At the r2SCAN+rVV10 level, a surface Al atom (bonded to 4 O, and to O of the adsorbate; 1.6 Å below the adsorbate-free surface's top heavy atom) beside intact adsorbed acetic acid on OH-terminated α-Al$_2$O$_3$(0001) with terminal and bridging OH densities of 5.1 and 5.1 nm⁻², respectively (surface coverage 0.73 nm⁻²) (remark: a bond of the surface opens) shows a minimum Al–O bond length of 1.74 Å, an Al-O bond length (max) of 1.96 Å and a substrate–adsorbate bond distance d(Al–O) of 1.92 Å.